Calculated properties

Within PET-OMAD-S (machine-learned potential), Co2PtPdSi2 (space group P-4m2, tetragonal) is found to have a V/N of 13.3 Å³/atom.